Calculated properties

r2SCAN molecular dynamics run on AlN(10-10) with one OH on each top Al and one H on each top N, recoil ejection of Al(OH) from the surface, individual trajectory after a 15.55 eV surface-normal kick toward the vacuum on Al(OH) as a whole, linked to the slab by 3 Al–N bonds, its Al located 2.16 Å below the uppermost atom, 0.93 nm² cell at 0 K finished: mag. moment on the Al(OH) (atomic spheres, 6.57 fs) = 0.00 μ_B, mag. moment on the Al(OH) (atomic spheres, 13.5 fs) = 0.00 μ_B, mag. moment on the Al(OH) (atomic spheres, 21.32 fs) = 0.00 μ_B, mag. moment on the Al(OH) (atomic spheres, 31.78 fs) = 0.00 μ_B, mag. moment on the Al(OH) (atomic spheres, 43.78 fs) = 0.14 μ_B, mag. moment on the Al(OH) (atomic spheres, 58.78 fs) = 0.23 μ_B